At the r2SCAN on HSE06 geometries level, a Fe-for-Si substitution in beta-silicon nitride [P6_3/m] (charge -2, spin 2, about Cs symmetry, nucleus: N with 2 Si at 1.65 Å and 1 Fe at 1.95 Å, 1.95 Å from the atom with the most spin) shows a quadrupole coupling eQVzz/h of ¹⁴N of 1.24 MHz and a net spin on the atom (in its Voronoi cell) of 0.093 electrons.